magnesium nitride in P3̄m1, (112̄0) in-plane biaxial strain of -1.5% by DFT (PBEsol) -> volume 11.3 Å³ per atom
Sc₆Co₃AsP₂ in C2, pressure: 7.5 GPa by DFT (PBEsol) -> volume 15.4 Å³ per atom
Na5CuN2 in I4/mmm by mBEEF -> volume 22.5 Å³ per atom
Fe₄Pt₅Ni in P4/mmm by DFT (PBEsol) -> volume 13.3 Å³ per atom
CdHg₂Zn₂Se₅ in R3m by vdW-DF2 -> volume 30.3 Å³ per atom
TiTaMoCo in Imm2 by PET-OMat-S (machine-learned potential) -> volume 15.3 Å³ per atom
Y₄AsSb₂Se in P2/m by PET-MAD-S 1.6 (machine-learned potential) -> volume 27.1 Å³ per atom
Au12In3Sn in P4/mmm by DFT (r2SCAN) -> volume 18.5 Å³ per atom
NaAs3O4I2 in Amm2, at 8 GPa by DFT (PBEsol) -> volume 15.2 Å³ per atom
Ge₃SeTe₂ in Immm by DFT (r2SCAN) -> volume 25.1 Å³ per atom
Pd8AgAu in P2/m by r2SCAN+SOC -> volume 15.4 Å³ per atom
Kr in Im-3m, at 2 GPa by HSE06+D3 -> volume 38.4 Å³ per atom
C₄H₁₂F₄O₂Se₂Sn₂ in P1̄ by PET-MAD-S 1.6+D3(BJ) (machine-learned potential) -> volume 11.8 Å³ per atom
Ca₂CdPt₄Ge₃ in P4̄m2 by hybrid DFT (HSE06) -> volume 19.5 Å³ per atom
CrRh2Ge in I4/mmm by DFT (LDA) -> volume 13.0 Å³ per atom
ZrTaCSn in P3m1, P3m1 ordering, 33% unlike pairs by DFT (r2SCAN) -> volume 16.7 Å³ per atom